DFT results

- Cs2TeOF4 (space group Cmcm, orthorhombic), hole carriers: r2SCAN+SOC (remark: The holes are so heavy that they may hop rather than move in bands, which the calculation assumes) thermopower at 900 K for a doping level of 1e+18 cm⁻³ 899 μV K⁻¹, thermopower at 900 K for a doping level of 1e+19 cm⁻³ 701 μV K⁻¹, thermopower at 900 K for a doping level of 1e+20 cm⁻³ 502 μV K⁻¹, thermopower at 900 K for a doping level of 1e+21 cm⁻³ 302 μV K⁻¹
- dolomite-type barium titanium borate, conduction electrons: r2SCAN+SOC thermopower at 900 K for a doping level of 1e+18 cm⁻³ -784 μV K⁻¹, thermopower at 900 K for a doping level of 1e+19 cm⁻³ -586 μV K⁻¹, thermopower at 900 K for a doping level of 1e+20 cm⁻³ -388 μV K⁻¹, thermopower at 900 K for a doping level of 1e+21 cm⁻³ -199 μV K⁻¹
- potassium diselenide (space group P-62m, hexagonal), conduction electrons: HSE06+SOC thermopower at 900 K for a doping level of 1e+18 cm⁻³ -682 μV K⁻¹, thermopower at 900 K for a doping level of 1e+19 cm⁻³ -484 μV K⁻¹, thermopower at 900 K for a doping level of 1e+20 cm⁻³ -292 μV K⁻¹, thermopower at 900 K for a doping level of 1e+21 cm⁻³ -123 μV K⁻¹
- Bi3SeS3 (space group P21/m, monoclinic), hole carriers: r2SCAN+SOC (remark: The undoped crystal's own electrons and holes change the coefficient by 10 μV/K or more up to 10²¹ per cm³ at 300 K, up to 10²¹ at 600 K and up to 10²¹ at 900 K, and the second set's often at heavier doping and lower temperature too. Those values, of which some even have their sign reversed, hang on the overlap, and on giving electrons and holes the same relaxation time. r2SCAN can close a real gap. HSE06 gives these bands no gap) thermopower at 900 K for a doping level of 1e+18 cm⁻³ -12 μV K⁻¹, thermopower at 900 K for a doping level of 1e+19 cm⁻³ -12 μV K⁻¹, thermopower at 900 K for a doping level of 1e+20 cm⁻³ -13 μV K⁻¹, thermopower at 900 K for a doping level of 1e+21 cm⁻³ -23 μV K⁻¹
- Sr2CdWO6 (space group P21/c), holes: r2SCAN+SOC thermopower at 900 K for a doping level of 1e+18 cm⁻³ 853 μV K⁻¹, thermopower at 900 K for a doping level of 1e+19 cm⁻³ 655 μV K⁻¹, thermopower at 900 K for a doping level of 1e+20 cm⁻³ 456 μV K⁻¹, thermopower at 900 K for a doping level of 1e+21 cm⁻³ 259 μV K⁻¹
- Ba3Sc4O9 (space group R-3m, rhombohedral), conduction electrons: HSE06+SOC thermopower at 900 K for a doping level of 1e+18 cm⁻³ -781 μV K⁻¹, thermopower at 900 K for a doping level of 1e+19 cm⁻³ -582 μV K⁻¹, thermopower at 900 K for a doping level of 1e+20 cm⁻³ -384 μV K⁻¹, thermopower at 900 K for a doping level of 1e+21 cm⁻³ -184 μV K⁻¹
- In2AlF9 (space group P321, trigonal), conduction electrons: r2SCAN+SOC thermopower at 900 K for a doping level of 1e+18 cm⁻³ -554 μV K⁻¹, thermopower at 900 K for a doping level of 1e+19 cm⁻³ -357 μV K⁻¹, thermopower at 900 K for a doping level of 1e+20 cm⁻³ -172 μV K⁻¹
- cubic strontium hafnate, conduction electrons: r2SCAN+SOC thermopower at 900 K for a doping level of 1e+18 cm⁻³ -647 μV K⁻¹, thermopower at 900 K for a doping level of 1e+19 cm⁻³ -450 μV K⁻¹, thermopower at 900 K for a doping level of 1e+20 cm⁻³ -259 μV K⁻¹, thermopower at 900 K for a doping level of 1e+21 cm⁻³ -112 μV K⁻¹
- hexagonal sodium bismuthide (space group P63/mmc, hexagonal), hole carriers: HSE06+SOC thermopower at 900 K for a doping level of 1e+18 cm⁻³ -46 μV K⁻¹, thermopower at 900 K for a doping level of 1e+19 cm⁻³ -12 μV K⁻¹, thermopower at 900 K for a doping level of 1e+20 cm⁻³ 165 μV K⁻¹, thermopower at 900 K for a doping level of 1e+21 cm⁻³ 102 μV K⁻¹
- cubic germanium telluride, hole carriers: r2SCAN+SOC (remark: The undoped crystal's own electrons and holes change the coefficient by 10 μV/K or more up to 10¹⁸ per cm³ at 300 K, up to 10¹⁹ at 600 K and up to 10²⁰ at 900 K, and the second set's often at heavier doping and lower temperature too. Those values hang on the gap, and on giving electrons and holes the same relaxation time. r2SCAN can close a real gap. HSE06 gives these bands a gap of 0.29 eV) thermopower at 900 K for a doping level of 1e+18 cm⁻³ 43 μV K⁻¹, thermopower at 900 K for a doping level of 1e+19 cm⁻³ 64 μV K⁻¹, thermopower at 900 K for a doping level of 1e+20 cm⁻³ 174 μV K⁻¹, thermopower at 900 K for a doping level of 1e+21 cm⁻³ 109 μV K⁻¹
- MgCdSi2P4 (space group I-4, tetragonal), conduction electrons: r2SCAN+SOC thermopower at 900 K for a doping level of 1e+18 cm⁻³ -562 μV K⁻¹, thermopower at 900 K for a doping level of 1e+19 cm⁻³ -367 μV K⁻¹, thermopower at 900 K for a doping level of 1e+20 cm⁻³ -201 μV K⁻¹, thermopower at 900 K for a doping level of 1e+21 cm⁻³ -93 μV K⁻¹
- chalcopyrite MgSnAs2, hole carriers: r2SCAN+SOC (remark: The undoped crystal's own electrons and holes change the coefficient by 10 μV/K or more up to 10¹⁸ per cm³ at 900 K, and the second set's often at heavier doping and lower temperature too. Those values hang on the gap, and on giving electrons and holes the same relaxation time. r2SCAN usually makes a gap too narrow. HSE06 gives these bands a gap of 1.25 eV) thermopower at 900 K for a doping level of 1e+18 cm⁻³ 653 μV K⁻¹, thermopower at 900 K for a doping level of 1e+19 cm⁻³ 475 μV K⁻¹, thermopower at 900 K for a doping level of 1e+20 cm⁻³ 285 μV K⁻¹, thermopower at 900 K for a doping level of 1e+21 cm⁻³ 129 μV K⁻¹
- Ag2BeSnS4 (space group I-4, tetragonal), conduction electrons: r2SCAN+SOC thermopower at 900 K for a doping level of 1e+18 cm⁻³ -456 μV K⁻¹, thermopower at 900 K for a doping level of 1e+19 cm⁻³ -264 μV K⁻¹, thermopower at 900 K for a doping level of 1e+20 cm⁻³ -116 μV K⁻¹
- NaLi5Sn4 (space group R3m), electrons: r2SCAN+SOC (remark: The undoped crystal's own electrons and holes change the coefficient by 10 μV/K or more up to 10²¹ per cm³ at 300 K, up to 10²¹ at 600 K and up to 10²¹ at 900 K, and the second set's often at heavier doping and lower temperature too. Those values hang on the overlap, and on giving electrons and holes the same relaxation time. r2SCAN can close a real gap. HSE06 gives these bands no gap) thermopower at 900 K for a doping level of 1e+18 cm⁻³ -25 μV K⁻¹, thermopower at 900 K for a doping level of 1e+19 cm⁻³ -25 μV K⁻¹, thermopower at 900 K for a doping level of 1e+20 cm⁻³ -25 μV K⁻¹, thermopower at 900 K for a doping level of 1e+21 cm⁻³ -25 μV K⁻¹
- BaAlNbO5 (space group C2/c, monoclinic), hole carriers: r2SCAN+SOC thermopower at 900 K for a doping level of 1e+18 cm⁻³ 824 μV K⁻¹, thermopower at 900 K for a doping level of 1e+19 cm⁻³ 626 μV K⁻¹, thermopower at 900 K for a doping level of 1e+20 cm⁻³ 427 μV K⁻¹, thermopower at 900 K for a doping level of 1e+21 cm⁻³ 230 μV K⁻¹
- Rb2SnO2 (space group P212121, orthorhombic), hole carriers: r2SCAN+SOC thermopower at 900 K for a doping level of 1e+18 cm⁻³ 711 μV K⁻¹, thermopower at 900 K for a doping level of 1e+19 cm⁻³ 513 μV K⁻¹, thermopower at 900 K for a doping level of 1e+20 cm⁻³ 316 μV K⁻¹, thermopower at 900 K for a doping level of 1e+21 cm⁻³ 131 μV K⁻¹
- Ba5Sn3 (space group I4/mcm, tetragonal), conduction electrons: HSE06+SOC thermopower at 900 K for a doping level of 1e+18 cm⁻³ 28 μV K⁻¹, thermopower at 900 K for a doping level of 1e+19 cm⁻³ 26 μV K⁻¹, thermopower at 900 K for a doping level of 1e+20 cm⁻³ 7 μV K⁻¹, thermopower at 900 K for a doping level of 1e+21 cm⁻³ -67 μV K⁻¹
- SrYO(BO3) (space group Pnma, orthorhombic), hole carriers: r2SCAN+SOC thermopower at 900 K for a doping level of 1e+18 cm⁻³ 816 μV K⁻¹, thermopower at 900 K for a doping level of 1e+19 cm⁻³ 618 μV K⁻¹, thermopower at 900 K for a doping level of 1e+20 cm⁻³ 420 μV K⁻¹, thermopower at 900 K for a doping level of 1e+21 cm⁻³ 222 μV K⁻¹
- orthorhombic yttrium tungstate, conduction electrons: DFT-HSE06 thermopower at 900 K for a doping level of 1e+18 cm⁻³ -718 μV K⁻¹, thermopower at 900 K for a doping level of 1e+19 cm⁻³ -519 μV K⁻¹, thermopower at 900 K for a doping level of 1e+20 cm⁻³ -322 μV K⁻¹, thermopower at 900 K for a doping level of 1e+21 cm⁻³ -130 μV K⁻¹
- La2YSbO7 (space group Imma, orthorhombic), hole carriers: r2SCAN+SOC thermopower at 900 K for a doping level of 1e+18 cm⁻³ 708 μV K⁻¹, thermopower at 900 K for a doping level of 1e+19 cm⁻³ 510 μV K⁻¹, thermopower at 900 K for a doping level of 1e+20 cm⁻³ 313 μV K⁻¹, thermopower at 900 K for a doping level of 1e+21 cm⁻³ 128 μV K⁻¹
- CdGa4Sb4S (space group R3m, rhombohedral), conduction electrons: HSE06+SOC thermopower at 900 K for a doping level of 1e+18 cm⁻³ -329 μV K⁻¹, thermopower at 900 K for a doping level of 1e+19 cm⁻³ -205 μV K⁻¹, thermopower at 900 K for a doping level of 1e+20 cm⁻³ -149 μV K⁻¹
- C10H8CdN2O4S (space group P-421m), electrons: HSE06+SOC (remark: The electrons are so heavy that they may hop rather than move in bands, which the calculation assumes) thermopower at 900 K for a doping level of 1e+18 cm⁻³ -758 μV K⁻¹, thermopower at 900 K for a doping level of 1e+19 cm⁻³ -559 μV K⁻¹, thermopower at 900 K for a doping level of 1e+20 cm⁻³ -360 μV K⁻¹, thermopower at 900 K for a doping level of 1e+21 cm⁻³ -151 μV K⁻¹
- strontium arsenate (space group R-3m, rhombohedral), hole carriers: r2SCAN+SOC thermopower at 900 K for a doping level of 1e+18 cm⁻³ 858 μV K⁻¹, thermopower at 900 K for a doping level of 1e+19 cm⁻³ 660 μV K⁻¹, thermopower at 900 K for a doping level of 1e+20 cm⁻³ 462 μV K⁻¹, thermopower at 900 K for a doping level of 1e+21 cm⁻³ 266 μV K⁻¹
- Y2AgAuO4 (space group P-6m2, hexagonal), conduction electrons: HSE06+SOC thermopower at 900 K for a doping level of 1e+18 cm⁻³ -693 μV K⁻¹, thermopower at 900 K for a doping level of 1e+19 cm⁻³ -495 μV K⁻¹, thermopower at 900 K for a doping level of 1e+20 cm⁻³ -304 μV K⁻¹, thermopower at 900 K for a doping level of 1e+21 cm⁻³ -147 μV K⁻¹